First-principles data

compound & symmetry & system & functional & result \\
\hline
LiMgSi & P-62m & - & a learned potential, harmonic, on a structure that the potential relaxed and DFT didn't & wavenumber of the lowest-lying q = 0 optical phonon computed with an ML potential (negative for an unstable mode) 116 cm-1; ω_max(Γ) (MLIP, no LO-TO splitting) 404 cm-1; lowest vibrational wavenumber among modes that double the unit cell (machine-learned force field, negative when imaginary) -242 cm-1; imaginary soft-mode frequency from an ML potential (most negative value, 0 if none) -242 cm-1; highest phonon wavenumber calculated with a machine-learning force field 416 cm-1 \\
Al2NaKB2O7 & #150 & - & a learned potential, harmonic, on a structure that the potential relaxed and DFT didn't & wavenumber of the lowest-lying q = 0 optical phonon computed with an ML potential (negative for an unstable mode) -52 cm-1; ω_max(Γ) (MLIP, no LO-TO splitting) 1413 cm-1; lowest vibrational wavenumber among modes that double the unit cell (machine-learned force field, negative when imaginary) -77 cm-1; imaginary soft-mode frequency from an ML potential (most negative value, 0 if none) -77 cm-1; highest phonon wavenumber calculated with a machine-learning force field 1426 cm-1 \\
LiH3SeO5 & #1 & - & a learned potential, harmonic, on a structure that the potential relaxed and DFT didn't & wavenumber of the lowest-lying q = 0 optical phonon computed with an ML potential (negative for an unstable mode) 104 cm-1; ω_max(Γ) (MLIP, no LO-TO splitting) 3072 cm-1; lowest vibrational wavenumber among modes that double the unit cell (machine-learned force field, negative when imaginary) 48 cm-1; imaginary soft-mode frequency from an ML potential (most negative value, 0 if none) 0 cm-1; highest phonon wavenumber calculated with a machine-learning force field 3115 cm-1; mean phonon frequency ⟨ω⟩ (MLIP) 804 cm-1 \\
Pt3Hf3Sb4 & #220 & element: Sb & a learned potential, harmonic, on a structure that the potential relaxed and DFT didn't & wavenumber of the lowest-lying q = 0 optical phonon computed with an ML potential (negative for an unstable mode) 72 cm-1; ω_max(Γ) (MLIP, no LO-TO splitting) 228 cm-1; lowest vibrational wavenumber among modes that double the unit cell (machine-learned force field, negative when imaginary) 49 cm-1; imaginary soft-mode frequency from an ML potential (most negative value, 0 if none) 0 cm-1; highest phonon wavenumber calculated with a machine-learning force field 228 cm-1; mean phonon frequency ⟨ω⟩ (MLIP) 128 cm-1 \\
La2Cu & C2/m & - & a learned potential, harmonic, on a structure that the potential relaxed and DFT didn't & wavenumber of the lowest-lying q = 0 optical phonon computed with an ML potential (negative for an unstable mode) 51 cm-1; ω_max(Γ) (MLIP, no LO-TO splitting) 179 cm-1; lowest vibrational wavenumber among modes that double the unit cell (machine-learned force field, negative when imaginary) 30 cm-1; imaginary soft-mode frequency from an ML potential (most negative value, 0 if none) 0 cm-1; highest phonon wavenumber calculated with a machine-learning force field 181 cm-1; mean phonon frequency ⟨ω⟩ (MLIP) 90 cm-1 \\
AlIr2Ge2 & #164 & element: Ge & a learned potential, harmonic, on a structure that the potential relaxed and DFT didn't & wavenumber of the lowest-lying q = 0 optical phonon computed with an ML potential (negative for an unstable mode) 108 cm-1; ω_max(Γ) (MLIP, no LO-TO splitting) 338 cm-1; lowest vibrational wavenumber among modes that double the unit cell (machine-learned force field, negative when imaginary) 57 cm-1; imaginary soft-mode frequency from an ML potential (most negative value, 0 if none) 0 cm-1; highest phonon wavenumber calculated with a machine-learning force field 357 cm-1; mean phonon frequency ⟨ω⟩ (MLIP) 171 cm-1 \\
TaDyN2 & #194 & - & PET-OMat, harmonic, on a structure that the potential relaxed and DFT didn't & wavenumber of the lowest-lying q = 0 optical phonon computed with an ML potential (negative for an unstable mode) 84 cm-1; ω_max(Γ) (MLIP, no LO-TO splitting) 649 cm-1; lowest vibrational wavenumber among modes that double the unit cell (machine-learned force field, negative when imaginary) 52 cm-1; imaginary soft-mode frequency from an ML potential (most negative value, 0 if none) 0 cm-1; highest phonon wavenumber calculated with a machine-learning force field 649 cm-1; mean phonon frequency ⟨ω⟩ (MLIP) 340 cm-1 \\
TiSrBaO4 & #107 & - & a learned potential, harmonic, on a structure that the potential relaxed and DFT didn't & wavenumber of the lowest-lying q = 0 optical phonon computed with an ML potential (negative for an unstable mode) 47 cm-1; ω_max(Γ) (MLIP, no LO-TO splitting) 566 cm-1; lowest vibrational wavenumber among modes that double the unit cell (machine-learned force field, negative when imaginary) 33 cm-1; imaginary soft-mode frequency from an ML potential (most negative value, 0 if none) 0 cm-1; highest phonon wavenumber calculated with a machine-learning force field 790 cm-1; mean phonon frequency ⟨ω⟩ (MLIP) 293 cm-1 \\
KNaCl2 & Imma & element: Na & a learned potential, harmonic, on a structure that the potential relaxed and DFT didn't & wavenumber of the lowest-lying q = 0 optical phonon computed with an ML potential (negative for an unstable mode) 48 cm-1; ω_max(Γ) (MLIP, no LO-TO splitting) 213 cm-1; lowest vibrational wavenumber among modes that double the unit cell (machine-learned force field, negative when imaginary) 27 cm-1; imaginary soft-mode frequency from an ML potential (most negative value, 0 if none) 0 cm-1; highest phonon wavenumber calculated with a machine-learning force field 253 cm-1; mean phonon frequency ⟨ω⟩ (MLIP) 129 cm-1 \\
PbCsF3 & #62 & - & a learned potential, harmonic, on a structure that the potential relaxed and DFT didn't & wavenumber of the lowest-lying q = 0 optical phonon computed with an ML potential (negative for an unstable mode) -79 cm-1; ω_max(Γ) (MLIP, no LO-TO splitting) 418 cm-1; lowest vibrational wavenumber among modes that double the unit cell (machine-learned force field, negative when imaginary) -66 cm-1; imaginary soft-mode frequency from an ML potential (most negative value, 0 if none) -79 cm-1; highest phonon wavenumber calculated with a machine-learning force field 418 cm-1 \\
Sn2GaTlSe6 & #1 & element: Tl & PET-MAD, harmonic (on a structure that the potential relaxed and DFT didn't) & wavenumber of the lowest-lying q = 0 optical phonon computed with an ML potential (negative for an unstable mode) 16 cm-1; ω_max(Γ) (MLIP, no LO-TO splitting) 251 cm-1; lowest vibrational wavenumber among modes that double the unit cell (machine-learned force field, negative when imaginary) 11 cm-1; imaginary soft-mode frequency from an ML potential (most negative value, 0 if none) 0 cm-1; highest phonon wavenumber calculated with a machine-learning force field 258 cm-1; mean phonon frequency ⟨ω⟩ (MLIP) 126 cm-1 \\
K2S & #225 & element: K & a learned potential, harmonic, on a structure that the potential relaxed and DFT didn't & wavenumber of the lowest-lying q = 0 optical phonon computed with an ML potential (negative for an unstable mode) 133 cm-1; ω_max(Γ) (MLIP, no LO-TO splitting) 178 cm-1; lowest vibrational wavenumber among modes that double the unit cell (machine-learned force field, negative when imaginary) 69 cm-1; imaginary soft-mode frequency from an ML potential (most negative value, 0 if none) 0 cm-1; highest phonon wavenumber calculated with a machine-learning force field 234 cm-1; mean phonon frequency ⟨ω⟩ (MLIP) 132 cm-1 \\
BePtSr & #198 & - & a learned potential, harmonic, on a structure that the potential relaxed and DFT didn't & wavenumber of the lowest-lying q = 0 optical phonon computed with an ML potential (negative for an unstable mode) 44 cm-1; ω_max(Γ) (MLIP, no LO-TO splitting) 476 cm-1; lowest vibrational wavenumber among modes that double the unit cell (machine-learned force field, negative when imaginary) 31 cm-1; imaginary soft-mode frequency from an ML potential (most negative value, 0 if none) 0 cm-1; highest phonon wavenumber calculated with a machine-learning force field 479 cm-1; mean phonon frequency ⟨ω⟩ (MLIP) 194 cm-1 \\
AuBa3 & #63 & - & PET-OMAD, harmonic (on a structure that the potential relaxed and DFT didn't) & wavenumber of the lowest-lying q = 0 optical phonon computed with an ML potential (negative for an unstable mode) -10 cm-1; ω_max(Γ) (MLIP, no LO-TO splitting) 84 cm-1; lowest vibrational wavenumber among modes that double the unit cell (machine-learned force field, negative when imaginary) -17 cm-1; imaginary soft-mode frequency from an ML potential (most negative value, 0 if none) -17 cm-1; highest phonon wavenumber calculated with a machine-learning force field 93 cm-1 \\
In4Hf3 & #127 & - & a learned potential, harmonic, on a structure that the potential relaxed and DFT didn't & wavenumber of the lowest-lying q = 0 optical phonon computed with an ML potential (negative for an unstable mode) 21 cm-1; ω_max(Γ) (MLIP, no LO-TO splitting) 185 cm-1; lowest vibrational wavenumber among modes that double the unit cell (machine-learned force field, negative when imaginary) -56 cm-1; imaginary soft-mode frequency from an ML potential (most negative value, 0 if none) -56 cm-1; highest phonon wavenumber calculated with a machine-learning force field 185 cm-1 \\
ScCoCa3O6 & #167 & element: Ca & a learned potential, harmonic, on a structure that the potential relaxed and DFT didn't & wavenumber of the lowest-lying q = 0 optical phonon computed with an ML potential (negative for an unstable mode) 170 cm-1; ω_max(Γ) (MLIP, no LO-TO splitting) 649 cm-1; lowest vibrational wavenumber among modes that double the unit cell (machine-learned force field, negative when imaginary) 105 cm-1; imaginary soft-mode frequency from an ML potential (most negative value, 0 if none) 0 cm-1; highest phonon wavenumber calculated with a machine-learning force field 681 cm-1; mean phonon frequency ⟨ω⟩ (MLIP) 361 cm-1 \\
Nb8Li3Na5O24 & #146 & - & a learned potential, harmonic, on a structure that the potential relaxed and DFT didn't & wavenumber of the lowest-lying q = 0 optical phonon computed with an ML potential (negative for an unstable mode) 59 cm-1; ω_max(Γ) (MLIP, no LO-TO splitting) 932 cm-1; lowest vibrational wavenumber among modes that double the unit cell (machine-learned force field, negative when imaginary) 28 cm-1; imaginary soft-mode frequency from an ML potential (most negative value, 0 if none) 0 cm-1; highest phonon wavenumber calculated with a machine-learning force field 956 cm-1; mean phonon frequency ⟨ω⟩ (MLIP) 356 cm-1 \\
Ca4Si9O19F6 & #3 & - & a learned potential, harmonic, on a structure that the potential relaxed and DFT didn't & wavenumber of the lowest-lying q = 0 optical phonon computed with an ML potential (negative for an unstable mode) 30 cm-1; ω_max(Γ) (MLIP, no LO-TO splitting) 1264 cm-1; lowest vibrational wavenumber among modes that double the unit cell (machine-learned force field, negative when imaginary) 13 cm-1; imaginary soft-mode frequency from an ML potential (most negative value, 0 if none) 0 cm-1; highest phonon wavenumber calculated with a machine-learning force field 1267 cm-1; mean phonon frequency ⟨ω⟩ (MLIP) 487 cm-1 \\
Pt3IrSr4 & #194 & - & a learned potential, harmonic, on a structure that the potential relaxed and DFT didn't & wavenumber of the lowest-lying q = 0 optical phonon computed with an ML potential (negative for an unstable mode) 38 cm-1; ω_max(Γ) (MLIP, no LO-TO splitting) 199 cm-1; lowest vibrational wavenumber among modes that double the unit cell (machine-learned force field, negative when imaginary) 29 cm-1; imaginary soft-mode frequency from an ML potential (most negative value, 0 if none) 0 cm-1; highest phonon wavenumber calculated with a machine-learning force field 199 cm-1; mean phonon frequency ⟨ω⟩ (MLIP) 103 cm-1 \\
HgLiBS3 & #9 & - & PET-MAD, harmonic (on a structure that the potential relaxed and DFT didn't) & wavenumber of the lowest-lying q = 0 optical phonon computed with an ML potential (negative for an unstable mode) 29 cm-1; ω_max(Γ) (MLIP, no LO-TO splitting) 851 cm-1; lowest vibrational wavenumber among modes that double the unit cell (machine-learned force field, negative when imaginary) 21 cm-1; imaginary soft-mode frequency from an ML potential (most negative value, 0 if none) 0 cm-1; highest phonon wavenumber calculated with a machine-learning force field 903 cm-1; mean phonon frequency ⟨ω⟩ (MLIP) 296 cm-1 \\
BiTeO3F & #4 & - & a learned potential, harmonic, on a structure that the potential relaxed and DFT didn't & wavenumber of the lowest-lying q = 0 optical phonon computed with an ML potential (negative for an unstable mode) 68 cm-1; ω_max(Γ) (MLIP, no LO-TO splitting) 771 cm-1; lowest vibrational wavenumber among modes that double the unit cell (machine-learned force field, negative when imaginary) 43 cm-1; imaginary soft-mode frequency from an ML potential (most negative value, 0 if none) 0 cm-1; highest phonon wavenumber calculated with a machine-learning force field 813 cm-1; mean phonon frequency ⟨ω⟩ (MLIP) 294 cm-1 \\
TaTe2O6Cl & #2 & - & a learned potential, harmonic, on a structure that the potential relaxed and DFT didn't & wavenumber of the lowest-lying q = 0 optical phonon computed with an ML potential (negative for an unstable mode) 31 cm-1; ω_max(Γ) (MLIP, no LO-TO splitting) 1024 cm-1; lowest vibrational wavenumber among modes that double the unit cell (machine-learned force field, negative when imaginary) -63 cm-1; imaginary soft-mode frequency from an ML potential (most negative value, 0 if none) -63 cm-1; highest phonon wavenumber calculated with a machine-learning force field 1030 cm-1 \\
IrNiSc2H & #123 & element: H & a learned potential, harmonic, on a structure that the potential relaxed and DFT didn't & wavenumber of the lowest-lying q = 0 optical phonon computed with an ML potential (negative for an unstable mode) 110 cm-1; ω_max(Γ) (MLIP, no LO-TO splitting) 1623 cm-1; lowest vibrational wavenumber among modes that double the unit cell (machine-learned force field, negative when imaginary) 64 cm-1; imaginary soft-mode frequency from an ML potential (most negative value, 0 if none) 0 cm-1; highest phonon wavenumber calculated with a machine-learning force field 1662 cm-1; mean phonon frequency ⟨ω⟩ (MLIP) 354 cm-1 \\
LiCl3 & #62 & - & a learned potential, harmonic, on a structure that the potential relaxed and DFT didn't & wavenumber of the lowest-lying q = 0 optical phonon computed with an ML potential (negative for an unstable mode) -34 cm-1; ω_max(Γ) (MLIP, no LO-TO splitting) 554 cm-1; lowest vibrational wavenumber among modes that double the unit cell (machine-learned force field, negative when imaginary) -36 cm-1; imaginary soft-mode frequency from an ML potential (most negative value, 0 if none) -36 cm-1; highest phonon wavenumber calculated with a machine-learning force field 554 cm-1 \\